Calculated properties

Pd3HgSn8 (Pm-3m) / r2SCAN / magnetization M 0.00 Bohr magnetons per atom
Cu3SbI6 (P31m) / r²SCAN+rVV10 / magnetization M 0.00 Bohr magnetons per atom